r2SCAN molecular dynamics gives a primary C recoil in C (carbon) (space group Fd-3m) (PKA coordinated by 4 C, 184-atom supercell, 0 K, recoil direction [-1 -0.48 0.9], 16° from the direction to a bonded neighbor, impact parameter 0.4 Å with the C atom 1.5 Å ahead) a largest single-atom E_kin excluding the struck atom, following a recoil of 11.9 eV of 4.2 eV, a largest single-atom E_kin excluding the struck atom, following a recoil of 20.6 eV of 8.4 eV, a largest single-atom E_kin excluding the struck atom, following a recoil of 24.8 eV of 10.7 eV, a largest single-atom E_kin excluding the struck atom, following a recoil of 29.7 eV of 13.1 eV, a largest single-atom E_kin excluding the struck atom, following a recoil of 35.7 eV of 16.4 eV and a largest single-atom E_kin excluding the struck atom, following a recoil of 42.8 eV of 20.2 eV. r2SCAN molecular dynamics gives a recoiling Si atom in Si (space group Fd-3m) (bonded to 4 Si, 144-atom cell at 0 K, kicked along [-0.49 -1 -0.87], 56° from pointing at a bonded neighbour, on a line that passes 1.4 Å from the Si atom 3.6 Å ahead) a largest single-atom E_kin excluding the struck atom, following a recoil of 6.91 eV of 2.2 eV, a largest single-atom E_kin excluding the struck atom, following a recoil of 8.29 eV of 2.4 eV, a largest single-atom E_kin excluding the struck atom, following a recoil of 9.95 eV of 4.2 eV, a largest single-atom E_kin excluding the struck atom, following a recoil of 11.9 eV of 1.3 eV, a largest single-atom E_kin excluding the struck atom, following a recoil of 14.3 eV of 1.1 eV and a largest single-atom E_kin excluding the struck atom, following a recoil of 17.2 eV of 2.8 eV.